First-principles data

DD-r²SCAN run on zinc-blende SiGe (F-43m, No. 216), P_Ge-V_Si, an ordered alloy, net spin 1 μB at charge 0 and 2 μB at charge -1 (remark: the spin is unsure; such values missed their lab check) finished: PL FWHM (0 K, electron capture, initial charge 0) = 0.09 eV, PL FWHM (0 K, hole capture, initial charge -1) = 0.07 eV
DFT-r2SCAN run on GaN (gallium nitride), F_N-Sc_Ga, net spin 1 μB at charge +1 and 0 μB at charge 0 (remark: one charge is never the lowest (negative U); it has rearranged away from the named sites; such values missed their lab check) finished: PL FWHM (0 K, hole capture, initial charge 0) = 0.44 eV
DD-r²SCAN run on 4H-silicon carbide, H_i-O_i, net spin 1 μB at charge 0 and 0 μB at charge -1, in a metastable form at charge -1 (remark: one charge is never the lowest (negative U); such values missed their lab check) finished: PL FWHM (0 K, hole capture, initial charge -1) = 0.43 eV
HISS run on α-alumina, Re_Al defect, net spin 2 μB at charge +2 and 3 μB at charge +1 (remark: such values missed their lab check) finished: PL FWHM (0 K, electron capture, initial charge +2) = 0.81 eV, PL FWHM (0 K, hole capture, initial charge +1) = 0.72 eV
HISS run on cubic Y2O3 (Ia-3), Zr on Y's site, on the Y site with 6 O neighbours at a mean 2.28 Å, net spin 1 μB at charge 0 and 0 μB at charge -1, in a metastable form at charge 0 (remark: the host also self-traps holes; such values missed their lab check) finished: PL FWHM (0 K, hole capture, initial charge -1) = 0.50 eV
DFT-HSE06 run on rutile titanium dioxide (P42/mnm, No. 136), V_Ti defect, net spin 0 μB at charge -2 and 1 μB at charge -3, in a metastable form at charge -3 (remark: one charge is never the lowest (negative U); an unsure charge correction; depends on the cell's size; the host also self-traps holes; such values missed their lab check) finished: PL FWHM (0 K, hole capture, initial charge -3) = 0.57 eV
DD-r²SCAN run on AlN (aluminum nitride), Pt_Al defect, net spin 1 μB at charge +2 and 2 μB at charge +1 (remark: such values missed their lab check) finished: PL FWHM (0 K, electron capture, initial charge +2) = 0.51 eV
DFT-HSE06 run on rutile germanium dioxide (P42/mnm, No. 136), Hg_Ge defect, net spin 1 μB at charge -1 and 0 μB at charge -2 (remark: such values missed their lab check) finished: PL FWHM (0 K, hole capture, initial charge -2) = 0.58 eV
DD-r²SCAN run on MgO (magnesium oxide), Co_Mg defect, net spin 3 μB at charge 0 and 2 μB at charge -1 (remark: such values missed their lab check) finished: PL FWHM (0 K, hole capture, initial charge -1) = 0.75 eV
HISS run on GaP (gallium phosphide), Rh_Ga defect, net spin 2 μB at charge 0 and 3 μB at charge -1, in a metastable form at charge 0 (remark: such values missed their lab check) finished: PL FWHM (0 K, electron capture, initial charge 0) = 0.17 eV, PL FWHM (0 K, hole capture, initial charge -1) = 0.16 eV
HISS run on monoclinic HfO2 (P21/c), C on O's site next to Si on Hf's site, on the O site with 3 Hf neighbours at a mean 2.08 Å, net spin 1 μB at charge +3 and 0 μB at charge +2 (remark: it has rearranged away from the named sites; the host also self-traps holes; such values missed their lab check) finished: PL FWHM (0 K, hole capture, initial charge +2) = 0.64 eV
DFT-r2SCAN run on Si (silicon), N_Si-Pt_Si, net spin 0 μB at charge +1 and 1 μB at charge 0 (remark: one charge is never the lowest (negative U); such values missed their lab check) finished: PL FWHM (0 K, electron capture, initial charge +1) = 0.06 eV, PL FWHM (0 K, hole capture, initial charge 0) = 0.11 eV
HISS run on C (Fd-3m), Li on C's site, net spin 2 μB at charge +1 and 3 μB at charge 0 (remark: the spin is unsure; such values missed their lab check) finished: PL FWHM (0 K, electron capture, initial charge +1) = 0.30 eV, PL FWHM (0 K, hole capture, initial charge 0) = 0.32 eV